{"compound": "clean rhodium (111) surface", "system": "ordered monolayer of the thiol C10H5F17S (R-SH → RS* + ½ H2, R = 1H,1H,2H,2H-perfluorodecyl)", "method": "r2SCAN+rVV10 on rev-vdW-DF2 geometries", "remark": "not checked against measurements; a small difference, which magnifies errors", "reaction energy per added molecule (on going from 2.30 to 2.68 per nm², negative if favourable) [eV]": -3.1, "reaction energy per added molecule (on going from 2.68 to 3.22 per nm², negative if favourable) [eV]": -3.1}
{"compound": "FE-phase ZrO2 (Pca21) with [Al] = 6.25% of cation sites, compensating [V_O] = 1.56% of O sites and the dopants filling consecutive cation c-planes one by one", "system": "no applied stress or strain, modeled with a Zr30Al2O63 cell", "method": "r2SCAN+rVV10", "remark": "not checked against measurements", "Hill bulk modulus [GPa]": 197, "Hill shear modulus [GPa]": 97}
{"compound": "α-cristobalite SiO2(101) with a single-silanol density of 4.9 nm⁻²", "system": "band of the O-H stretch of weakly hydrogen-bonded OH bonded to Si (the lower in wavenumber of 2 such; one mode per cell) at the reacting site before the step O-Hf(C5H5)2Cl* + H2O → O-Hf(C5H5)2(OH)* + HCl (earlier: HfCp2Cl2 binds at O-H and loses Cl as HCl), 1.6 nm² surface cell", "method": "DFT-PBEsol", "remark": "not checked against measurements; rough, from few k-points", "infrared intensity (per cell, summed over both in-plane directions) [km/mol]": 500}
{"compound": "reaction N2H4* + F* → NH2NH* + HF* on the Hf/N-terminated HfN(100) surface", "method": "harmonic transition-state theory on rev-vdW-DF2", "remark": "this method missed its lab check on barriers; freeing the products takes more than this barrier; a lower minimum lies just before the saddle; probably too high; no saddle, and the path may rise further; a reactant or product has no intact minimum", "log10 of the forward rate constant in s⁻¹ (200 °C, per site at unit coverages)": -0.6, "log10 of the forward rate constant in s⁻¹ (300 °C, per site at unit coverages)": 2.0, "log10 of the forward rate constant in s⁻¹ (400 °C, per site at unit coverages)": 3.8}